First-principles data

Crystal  Symmetry  Case  Method  Result
AlIr₂Fe₂  I4/mmm, No. 139  -  r2SCAN with spin-orbit coupling, self-consistent  self-consistent r2SCAN magnetocrystalline anisotropy constant K 11.92 MJ/m³; E_MCA per magnetic atom (self-consistent r2SCAN+SOC) 1.229 meV
Sn₂CaCl₆  Amm2, No. 38  -  r2SCAN+rVV10  ΔH_f -1.73 eV per atom
HfVF6  Fm-3m  -  r2SCAN  G 36 GPa; Young's modulus of elasticity 94 GPa
Cs2LuAgC6  Imm2  -  r2SCAN  ΔH_f 0.30 eV per atom
Al₂CoLu  Cmcm, No. 63  -  r2SCAN  K_0 105 GPa
CaLa3V4O12  P-42m  double counting: following, kelvin: 600  PBEsol+DMFT at 600 K, paramagnetic  E_g (DMFT, paramagnetic) 0.0 eV; DMFT mass renormalization 4.5; DMFT-calculated electronic heat capacity coefficient per f.u. 196.9 mJ/(mol K²); largest dynamically screened local magnetic moment along a single axis in the paramagnetic phase (DMFT) 1.5 μ_B; largest DMFT instantaneous on-site magnetic moment (z component) 1.95 μ_B
ordered MgSe₀.₂S₀.₈  R3̄m, No. 166  -  r2SCAN+rVV10  ΔH_f -1.65 eV per atom
MgPtSn  F-43m  -  r2SCAN  total magnetic moment per atom 0.00 μ_B/atom